First-principles data

- anion-substituted rock-salt Al$_{0.75}$Sc$_{0.25}$N with O on 6.25% of the anion sublattice and compensating vacancies on 2.08% of the cation sublattice, stress-free, one quasi-random Al35Sc12N45O3 cell: DFT-PBEsol (remark: the same calculation in r2SCAN+rVV10 missed its lab check) relative energy with respect to the wurtzite phase 75.5 meV per formula unit
- the gas-phase dissociative ionization e⁻ + AsClBr2 → AsClBr⁺ + Br + 2 e⁻: PBE0-D3(BJ)//ωB97X-D3(BJ) (remark: not checked against measurements) E$_{th}$ (thermochemical, 0 K) 11.12 eV
- the transition state of the gas-phase ligand exchange Rh(CH2CHCH2)3 + AlCl3 → Rh(CH2CHCH2)2Cl + Al(CH2CHCH2)Cl2, singlet path, step 1 of 2: ωB97X-D3(BJ) distance between the Al and C atoms that become bonded in the reaction 2.05 Å, Mayer bond order of the Al–C bond formed in the reaction 0.75
- amorphous In-Zn oxide (In:Zn = 1:1), O atom (neighbours Zn at 1.91 Å (which has 4 O), In at 2.15 Å (5 O), In at 2.19 Å (6 O), In at 2.20 Å (6 O)), defect-free, quenched sample 3: r²SCAN ΔSCF (remark: not checked against measurements; a learned potential made the glass) O 1s core-level binding energy shift relative to the O average in the defect-free film 0.22 eV
- amorphous In-Ga-Zn oxide (In:Ga:Zn = 2:1:2), Zn atom (bonded to 4 O; 3.50 Å from the defect) at an O vacancy (charge 0; the missing O was bonded to 1 In and 2 Ga; nearest metals Ga at 1.2 Å, In at 1.9 Å, Ga at 2.1 Å, Ga at 3.3 Å and Zn at 3.4 Å): LAK on r²SCAN geometries (remark: such values missed their lab check; a learned potential made the glass; it may ionize in a larger cell) C_Q(⁶⁷Zn) 16.0 MHz
- diffusion of subsurface H toward the Cu(100) surface, 1.7 H atoms/nm², from its most stable site up to 2.15 Å deep to that on the surface, no tunneling: r²SCAN+rVV10 + harmonic transition-state theory on rescaled rev-vdW-DF2 geometries and vibrations log10 k (k in s⁻¹) at 200 °C 9.1, log10 k (k in s⁻¹) at 300 °C 9.8, log10 k (k in s⁻¹) at 400 °C 10.2
- rs-AlN with 8.33 cation% Ca and 8.33 cation% Si, stress-free, one quasi-random Al40Ca4Si4N48 cell: DFT-r2SCAN (remark: not checked against measurements) unit-cell dimension a 4.105 Å
- gas-phase dissociation HfCpF3 → HfCpF2 + F: ωB97M-V//ωB97X-D3(BJ) (remark: not checked against measurements) dissociation energy at 0 K 6.76 eV
- C in Fd$\bar{3}$m, no. 227, Cl$_{\mathrm{C}}$ center, charge -2, spin 1/2, about Cs symmetry: r²SCAN on HSE06 geometries sum of C atomic spin populations 0.81 electrons, sum of Cl atomic spin populations 0.19 electrons
- Au(111) at a terrace loading of 3.4 Cl/nm², etch step *AuCl2 + *Cl → AuCl3(g) (the Au is an adatom, and takes Cl from the terrace), 1.16 nm² cell: r²SCAN+rVV10 ZPVE correction to the reaction energy to the isolated products -0.01 eV
- SiMe3(OEt) adsorbed on amorphous SiO2 with 4.1 F per nm², coverage 0.69 per nm², intact: r²SCAN+rVV10 (remark: one small patch, and a learned potential made the glass; the surface is metastable, as it has a lower form) shortest non-bonded adsorbate H to surface Si distance 2.90 Å
- 3C-SiC (F-43m) with Ga on 6.25% of the Si sites (3.0×10²¹ cm⁻³), periodic array of neutral dopants, at the undoped r2SCAN lattice, no spin-orbit coupling: DFT-r2SCAN (remark: not checked against measurements) Fermi level position below the valence band maximum of the undoped host at the same hole concentration with a jellium background 0.261 eV
- IrCp(CO) adsorbed on Ir(211): RPBE//rev-vdW-DF2 (remark: the same calculation in rev-vdW-DF2 missed its lab check) formation energy referenced to solid Ir and gas-phase CH$_4$, H$_2$O and H$_2$ 6.56 eV
- perovskite SrTiO3 with 1 La for Sr and 1 Al for Ti in 4 formula units, lowest arrangement found, (111) film clamped to the lattice of SrRuO3, space group P1, pseudocubic axes a ≤ b ≤ c: DFT (LDA) (remark: not checked against measurements; for one orientation of the dopants) length of lattice vector a 3.834 Å, lattice parameter b 3.835 Å, cell parameter along the c axis 3.856 Å, V$_f$.u. 56.69 Å³, average M–X–M angle between connected octahedra 169.1 deg, maximum deviation of the cell angles from 90° 0.9 deg
- amorphous-phase Ga$_2$O$_3$, O atom (bonded to 4 Ga; to 3 Ga without the defect; 2.88 Å from the defect) at an O vacancy (charge +2; the missing O was bonded to 3 Ga; nearest metals Ga at 2.3 Å, Ga at 2.4 Å, Ga at 2.7 Å, Ga at 3.0 Å and Ga at 3.3 Å): HSE06 on r²SCAN geometries (remark: such values missed their lab check; a learned potential made the glass; the sign means little, as η is near 1) NQCC C_Q for ¹⁷O 2.24 MHz
- antipolar orthorhombic (Pbca) HfO2 with Ce on 12.5% of the cation sites, with the dopants filling adjacent cation planes in turn, normal to the polar phase's b axis, stress-free, Hf28Ce4O64 cell: DFT-r2SCAN (remark: not checked against measurements) energy relative to the polar orthorhombic Pca2_1 phase -8.1 meV per formula unit
- polar o-HfO$_2$ with 3.12% of the cations replaced by Ba and 1.56% of the O sites left vacant as compensation, (001) film at -3% biaxial strain, one quasi-random Hf31BaO63 cell, uniform polarization reversal with oxygen crossing the cation planes, through Pbcm: HSE06 on r²SCAN+rVV10 geometries (remark: not checked against measurements) switching barrier E$_b$ 131.2 meV per formula unit
- bare β-Si$_3$N$_4$ (0001) surface, C atom (in C2H6N; bonded to 3 H and N; one of 2 alike) of the adsorbed product of the step SiMe3(NMe2) → SiMe3* + NMe2*, coverage 0.67 per nm²: HSE06 ΔSCF on r²SCAN+rVV10 geometries (remark: its lab check passed, but had no case like this; the surface is metastable, as it has a lower form; the product may have lower forms) C 1s binding energy (referenced to the vacuum level of the adsorbate-free surface, calibrated to one measured line) 290.78 eV
- a-InGaZnO$_4$ model prepared by cooling at 270 K/ps, O atom (bonded to 1 In and 2 Ga; 3.41 Å from the defect) at interstitial H (charge +1; as a hydroxyl; nearest metals Ga at 2.4 Å, Zn at 2.6 Å, Ga at 2.6 Å, In at 2.7 Å and In at 2.7 Å): DFT-r2SCAN (remark: not checked against measurements; a learned potential made the glass; without the cell's charged background, about 0.2 eV higher per unit of positive charge; with the core hole its sign may differ) O 1s BE shift (initial state only) vs. mean O BE of the defect-free film 0.44 eV, O 1s BE shift (initial state only, same atom, defective minus pristine) 0.15 eV
- AlHCp adsorbed on Al-terminated Al3Ta(110): rev-vdW-DF2 nearest-neighbor distance from adsorbate Al to surface Al 2.59 Å, nearest-neighbour Al_ads–Ta_surf distance 2.61 Å, nearest-neighbour H_ads–Al_surf distance 1.80 Å, longest Al–C bond in the adsorbed species 2.48 Å, maximum C–C bond distance in the adsorbate 1.45 Å, intra-adsorbate Al–H bond length 1.77 Å
- gas-phase reaction Co(acac)(C2H4)2 + H2 → CoH(C2H4)2 + Hacac, acac: acetylacetonato: transition-state theory on PBE0-D3(BJ) (remark: not checked against measurements; the saddle lies below the separated products; a ground state's spin is unsure; oxidative addition wasn't searched) decadic logarithm of the rate per molecule (s⁻¹) at T = 200 °C with 100 Pa of the co-reactant -7.0, decadic logarithm of the rate per molecule (s⁻¹) at T = 300 °C with 100 Pa of the co-reactant -5.1, decadic logarithm of the rate per molecule (s⁻¹) at T = 400 °C with 100 Pa of the co-reactant -3.7
- ZnO, N$_{\mathrm{O}}$ center, charge 0, Cs but nearly C3v symmetry, atom: the defect's N, with 4 Zn as neighbours: DFT-r2SCAN highest local vibrational mode (LVM) frequency with only this atom allowed to move 519 cm-1, ν̃_E (intermediate-stiffness axis, all other atoms fixed) 501 cm-1, Einstein wavenumber along the softest principal axis (all other atoms fixed) 466 cm-1
- (CH$_3$)$_3$CN/W(110), 1.78 nm² cell: r²SCAN+rVV10//rev-vdW-DF2 (remark: not checked against measurements; the surface itself rearranges; a forced packing, past saturation) adlayer energy of formation normalized per adsorbate, 4.5 adsorbates per nm², reference gases CH$_4$, NH$_3$ and H$_2$ 1.96 eV, adlayer energy of formation normalized per adsorbate, 5.1 adsorbates per nm², reference gases CH$_4$, NH$_3$ and H$_2$ 2.63 eV
- attack by H$_2$O$_2$, with retention of its O–O bond, that ruptures the Ga–O bond of a Ga(OH)F(H$_2$O)-OGa(OH)$_2$(H$_2$O) cluster representing Ga$_2$O$_3$ in aqueous medium, 3 further explicit waters, etchant at 1 mol/L, an alternative to the lowest path found, a path on which the metal first binds the new group: LC-ωPBE-D3(BJ)/SMD//B3LYP-D4 (remark: this method missed its lab check; the metal has fewer neighbors than in many solids, so may react far more easily than its film; the metal may hold too few waters; ωB97M-V's barriers on metals are below measured ones; forms with a further bridge, which can be much lower, were left out) overall free-energy barrier ΔG‡ (25 °C, largest climb from the reactants or any earlier minimum) 43.2 kJ/mol
- 4H-SiC, nearest-neighbor Mg$_{\mathrm{Si}}$–Va$_{\mathrm{C}}$ pair, on the hexagonal site of C and the quasi-cubic site of Si, net spin 1 μB at charge -1 and 0 μB at charge -2, in a metastable form at charge -1: DFT-HSE06 (remark: such barriers missed their lab check, and real ones can be far lower) classical barrier for electron capture at charge state -1 (configuration-coordinate diagram) 0.01 eV, nonradiative electron capture barrier in the Marcus approximation, charge state -1 before capture 0.01 eV
- GaMe3 adsorbed on bare bixbyite Y2O3(111), coverage 0.52 per nm², intact: HSE06-D3//r²SCAN+rVV10 (remark: not checked against measurements) adsorbate binding energy E$_b$ (more negative = stronger binding) -2.32 eV
- pseudomorphic Os on Pt(110): RPBE (remark: the same calculation in r2SCAN+rVV10 missed its lab check on wetting; the program warned about an electronic state) energy per atom to add ML 3, referenced to strain-free bulk metal 0.23 eV
- wurtzite AlN with Hf on 6.25% of the cation sites and compensating vacancies on 2.08% of the cation sites, (0001) film at -2% biaxial strain, one quasi-random Al44Hf3N48 cell: r²SCAN+rVV10 (remark: this method missed its lab check) high-frequency dielectric constant perpendicular to the c axis 4.37, high-frequency dielectric constant parallel to the c axis 4.60
- freestanding ZrO$_2$ membrane with (111) faces and 5 cation layers, derived from the polar oIII polymorph (Pca2_1), polar axis c, with 1 × (O added as a peroxide) on each face per 46 Å² cell: one-shot HSE06 on r²SCAN+rVV10 orbitals and geometries (remark: not checked against measurements; includes the effect of the field from its faces' net charge; it may have no barrier to the lower form; only metastable) slab energy in excess of the bulk crystal and free O$_2$ at 0 K, divided by the total area of both surfaces 1.416 J m-2, E$_{form}$ from bulk monoclinic P21/c and free molecular O$_2$ at 0 K 466.8 meV per cation, energy change on O$_2$ uptake by the bare film to form peroxide, per oxygen atom added (negative if favored) 0.487 eV
- TaN in P-6m2, WC-type structure, under a constant hydrostatic tension of 2 GPa, in tension along [2-1-10], other stresses relaxed, stress and strain counted from the hydrostatic state: DFT-r2SCAN transverse strain ε_[0001] under an applied tensile strain of 1% -0.1 %, transverse strain ε_[0001] under an applied tensile strain of 2.5% -0.3 %, transverse strain ε_[0001] under an applied tensile strain of 5% -0.6 %, transverse strain ε_[0001] under an applied tensile strain of 7.5% -0.8 %, transverse strain ε_[0001] under an applied tensile strain of 10% -1.1 %, transverse strain ε_[0001] under an applied tensile strain of 12.5% -1.3 %
- α-Al$_2$O$_3$ in R$\bar{3}$c, no. 167, In$_{\mathrm{Al}}$ center, charge -1, spin 1/2, about C3 symmetry, nucleus: O with 4 Al at 1.80 to 2.03 Å, 4.23 Å from the atom with the most spin, mean of 3 alike: r²SCAN on HSE06 geometries (remark: this charge is never the stable one; in a test radical the isotropic part was over 25% off the all-electron value) ¹⁷O isotropic hyperfine coupling constant -11.8 MHz, electron–nuclear dipolar coupling constant T for ¹⁷O (A∥ = A$_{iso}$ + 2T) -0.68 MHz
- gas-phase reaction SiH3(NHtBu) → SiH3(NH2) + Me2C=CH2: transition-state theory on CCSD(T)//PBE0-D3(BJ) (remark: not checked against measurements) base-10 logarithm of the high-pressure limiting rate constant (in s⁻¹) at 200 °C -19.4, base-10 logarithm of the high-pressure limiting rate constant (in s⁻¹) at 300 °C -13.6, base-10 logarithm of the high-pressure limiting rate constant (in s⁻¹) at 400 °C -9.5